First-principles data

precursor complex in the gas-phase ligand metathesis of NiCl$_2$ with SiH$_2$Cl$_2$ giving NiHCl and SiHCl$_3$, spin triplet | PBE0-D3(BJ)//ωB97X-D3(BJ) (remark: not checked against measurements) | enthalpy relative to the separated reactants at 298 K: -41.9 kJ/mol
amorphous In-Ga-Zn oxide (In:Ga:Zn = 2:1:3), Zn atom (bonded to 4 O; 3.88 Å from the defect) at an O vacancy (charge 0; the missing O was bonded to 1 Ga and 2 Zn; nearest metals Ga at 1.4 Å, Zn at 1.5 Å, Zn at 2.1 Å, Zn at 3.1 Å and In at 3.5 Å) | r2SCAN (remark: not checked against measurements; a learned potential made the glass; with the core hole its sign may differ) | Zn 1s binding energy shift in the initial-state approximation, relative to the Zn mean in the pristine film: -0.35 eV | Zn 1s binding energy shift without final-state effects, relative to the same atom in the absence of the defect: 0.01 eV
Mo(110) (clean), band of the skeletal bend at CH bonded to two C and two Mo (the lower in wavenumber of 2 such; 2 modes per cell) at the reacting site before the step C5H5* → C5H4* + H* (earlier: Cp is adsorbed alone), slab model with a cell area of 1.1 nm² | rev-vdW-DF2 (remark: such values missed their lab check in r2SCAN+rVV10) | mean harmonic wavenumber weighted by IR intensity: 547 1/cm
4H-SiC, defect pair of a B dopant on a Si site and a S dopant on a C site, 4H polytype, charge +1, on the Si site with 4 C at 1.88 to 1.89 Å and the C site with 4 Si at 1.88 to 1.90 Å, atom: B with 3 C at 1.69 Å and 1 S at 2.07 Å, part of the defect | PBEsol ΔSCF on r2SCAN geometries (remark: such values missed their lab check, which had only other elements) | B 1s BE shift referenced to the boron-on-silicon defect with charge -1: 1.35 eV
CdTe:As (F-43m, N_As = 9.0×10²⁰ cm⁻³, 6.25% of Te sites), without spin-orbit coupling, r2SCAN+rVV10 cell size and shape kept as before doping, periodically spaced neutral dopants | r2SCAN (remark: not checked against measurements) | rms hole–defect scattering matrix element of the dopant multiplied by supercell volume Ω, for q = 0.68 Å⁻¹ at 0.19 eV from the valence band maximum: 95 eV Å³
Ir(111) (clean surface), intact adsorbed Ta(NtBu)(NEt2)3, 0.63 nm⁻² coverage | r2SCAN on r2SCAN+rVV10 geometries | surface work function in the presence of the adsorbate: 3.63 eV
ZnO, defect pair of a Na dopant on a Zn site and a Na dopant on a Zn site, minimum-energy configuration at every charge state | HSEsol (remark: the pair may not be bound; not checked against measurements) | E(-1/-2) - E$_{VBM}$: 0.97 eV | pressure coefficient of the (-1/-2) charge transition level with respect to the valence band edge: -9 meV/GPa | rate of change with pressure of E$_C$ − E$_T$ for the (-1/-2) level: 23 meV/GPa
gaseous Mo(NH2)2Cl3 | ωB97X-D3(BJ) | total dipole moment: 2.09 D
Si (Fd$\bar{3}$m, #227), Nb dopant at an Si lattice site, 1/2⟨110⟩{001} Lomer edge dislocation,, Burgers vector 1/2⟨110⟩, line along ⟨110⟩, glide plane (001), core structure: 5/7 ring, one defect per 15.4 Å of line | r2SCAN (remark: not checked against measurements; the crystal between the cell's cores is strongly sheared) | charge transition level ε(+1/0) in the bulk, relative to the VBM: 0.21 eV | charge transition level ε(0/-1) in the bulk, relative to the VBM: 0.39 eV
MgO (Fm-3m), Nb on Mg's site, net spin 2 μB at charge +1 and 3 μB at charge 0 | HISS (remark: such values missed their lab check) | vertical emission energy for radiative electron capture at charge state +1: 1.18 eV | vertical photoionization energy for electron emission from charge state 0: 3.80 eV | vertical transition energy for radiative hole capture, initial charge state 0: 4.01 eV | Franck-Condon photoionization energy for hole release from charge +1: 6.63 eV
α-Al$_2$O$_3$(0001) hydroxylated to 5.1 terminal OH/nm² and 5.1 bridging OH/nm², reaction O-H* + ZrCl4 → O-ZrCl3* + HCl (first ligand exchange), computational cell spanning 1.37 nm^2 | r2SCAN+rVV10 | zero-point energy correction to the transition-state energy relative to the separated reactants: 0.02 eV | zero-point energy correction to the reaction energy (separated reactants to separated products): -0.09 eV
elementary step SiH$_2$F* → SiH$_2$* + F* at the Co/Si-terminated (110) surface of CoSi$_2$ | rev-vdW-DF2 | stretched F-Si bond length in the TS geometry (bond breaking): 2.15 Å | magnitude of the imaginary frequency at the transition state in the rigid-slab approximation: 180 1/cm | net Bader charge of the adsorbate at the transition state: -0.43 e | change in forward activation energy on including zero-point energy: -0.03 eV